Calculated properties

* K2Ca6Si4O15 (P2/c): DFT (r2SCAN) formation energy -3.2 eV/atom
* Hf$_{4}$AlP (P4/mcc, tetragonal): DFT (r2SCAN) formation energy -0.7 eV/atom
* NiAu$_{5}$Ga$_{4}$ (C2/m, monoclinic): DFT (r2SCAN) formation energy -0.2 eV/atom
* Zr$_{3}$Mo (P4/mmm, tetragonal): DFT (r2SCAN) formation energy 0.0 eV/atom
* Li4Pt2CdZn (P-4m2): DFT (r2SCAN) formation energy -0.5 eV/atom
* FrIn(SeO$_{4}$)$_{2}$ (P$\bar{3}$, trigonal): DFT (r2SCAN) formation energy -1.2 eV/atom
* AgIn$_{4}$SnS$_{8}$ (R3m, rhombohedral): DFT (r2SCAN) formation energy -0.6 eV/atom
* Na3Y2US6 (C2/m): DFT (r2SCAN) formation energy -2.0 eV/atom
* Fe$_{14}$CoAl (Cmmm, orthorhombic): DFT (r2SCAN) formation energy -0.1 eV/atom
* trigonal Gd₂AsBr₂ (P-3m1): r2SCAN+rVV10 formation energy -1.9 eV/atom
* LiH$_{4}$IO$_{6}$·H$_{2}$O (P$\bar{1}$, triclinic): r2SCAN+rVV10 formation energy -1.0 eV/atom
* K$_{2}$PuBr$_{4}$Cl$_{2}$ (C2/m, monoclinic): r2SCAN+U formation energy -1.9 eV/atom
* Ra$_{2}$ZrSnO$_{6}$ (Fm$\bar{3}$m, cubic): DFT (r2SCAN) formation energy -3.0 eV/atom
* Hf$_{2}$ZrNi$_{4}$Ge$_{4}$ (Immm, orthorhombic): DFT (r2SCAN) formation energy -0.7 eV/atom
* Cr$_{3}$NiPt$_{12}$ (P4/mmm, tetragonal): DFT (r2SCAN) formation energy -0.3 eV/atom
* K$_{2}$Os(NO)(NO$_{2}$)$_{2}$Cl$_{3}$ (P2$_{1}$/m, monoclinic): DFT (r2SCAN) formation energy -1.0 eV/atom
* TiRhIrZn (F$\bar{4}$3m, cubic): DFT (r2SCAN) formation energy -0.8 eV/atom
* Na2In2B2P4O16(OH)2 (P21/c): DFT (r2SCAN) formation energy -2.3 eV/atom
* BaIn$_{2}$Ge$_{2}$ (I4/mmm, tetragonal): DFT (r2SCAN) formation energy -0.4 eV/atom
* BiCmTe$_{3}$ (R3m, rhombohedral): r2SCAN+rVV10 formation energy -0.9 eV/atom
* C4H13Cl2N5O2 (C2/c): r2SCAN+rVV10 formation energy -0.5 eV/atom
* Sc6Mg2O (Fm-3m): DFT (r2SCAN) formation energy -0.7 eV/atom
* CaAg$_{3}$Al (P6$_{3}$/mmc, hexagonal): DFT (r2SCAN) formation energy -0.2 eV/atom
* Hf$_{4}$CuZn$_{3}$ (P4/mmm, tetragonal): DFT (r2SCAN) formation energy -0.2 eV/atom
* NaLiTlF5 (C2/c): DFT (r2SCAN) formation energy -2.5 eV/atom
* CsMo2O2(PO4)(P2O7) (P21): r2SCAN+U formation energy -2.3 eV/atom
* Sr$_{2}$ZnAs$_{2}$ (P$\bar{6}$m2, hexagonal): r2SCAN+rVV10 formation energy -1.0 eV/atom
* KCdCrF$_{6}$ (P$\bar{3}$1c, trigonal): r2SCAN+U formation energy -2.9 eV/atom
* MgIn$_{14}$Sn (Amm2, orthorhombic): DFT (r2SCAN) formation energy 0.0 eV/atom
* SrAg$_{5}$Te$_{4}$ (Immm, orthorhombic): r2SCAN+rVV10 formation energy -0.4 eV/atom
* Rb$_{3}$Ce$_{2}$PuSe$_{6}$ (C2/m, monoclinic): r2SCAN+rVV10 formation energy -2.0 eV/atom
* AgIn$_{2}$S$_{4}$ (Fd$\bar{3}$m, cubic): DFT (r2SCAN) formation energy -0.5 eV/atom